DFT results

Within r2SCAN+rVV10, Cs$_{2}$AgGdCl$_{6}$ [No. 225] is found to have an E$_{f}$ of -2.21 eV/atom.

Within r2SCAN+rVV10, ordered Cs$_{2.5}$Li$_{0.5}$Bi [No. 194] is found to have an E$_{f}$ of -0.53 eV/atom.

Within r2SCAN+U, RbAg4Cu3F12 [Im-3] is found to have an E$_{f}$ of -1.69 eV/atom.

Within r2SCAN+rVV10, C$_{11}$H$_{15}$N$_{3}$O$_{3}$ [No. 2] is found to have an E$_{f}$ of -0.28 eV/atom.

ThIrBi [F-43m] was studied in r2SCAN+rVV10, where its E$_{f}$ equals -0.84 eV/atom.

AgAlCr$_{4}$Te$_{8}$ [No. 216] was studied in r2SCAN+rVV10, where its E$_{f}$ equals -0.44 eV/atom.

ordered Sr$_{0.25}$Ca$_{0.75}$Mg$_{2}$ [No. 160] was studied in r²SCAN, where its E$_{f}$ equals -0.12 eV/atom.

Ag$_{2}$IrBr$_{6}$ [No. 162] was studied in r2SCAN+rVV10, where its E$_{f}$ equals -0.37 eV/atom.

Within r²SCAN, NaNd$_{2}$CuS$_{4}$ [No. 63] is found to have an E$_{f}$ of -1.81 eV/atom.

Within r²SCAN, Y$_{2}$Zn$_{3}$Ge$_{4}$ [No. 64] is found to have an E$_{f}$ of -0.43 eV/atom.

Within r²SCAN, monoclinic Cs₂EuP₂O₇ [C2/c, No. 15] is found to have an E$_{f}$ of -2.69 eV/atom.

Ni2RhGa [P4/mmm] was studied in r²SCAN, where its E$_{f}$ equals -0.30 eV/atom.

Ti$_{3}$Au$_{4}$In [No. 123] was studied in r²SCAN, where its E$_{f}$ equals -0.39 eV/atom.

Within r2SCAN+rVV10, Sr$_{2}$(C$_{2}$HO$_{4}$)$_{2}$(C$_{2}$O$_{4}$)·2H$_{2}$O [No. 14] is found to have an E$_{f}$ of -1.56 eV/atom.

Within r²SCAN, SrAl$_{3}$Si [No. 107] is found to have an E$_{f}$ of -0.26 eV/atom.

LaCoCuGe2 [I-4m2] was studied in r²SCAN, where its E$_{f}$ equals -0.55 eV/atom.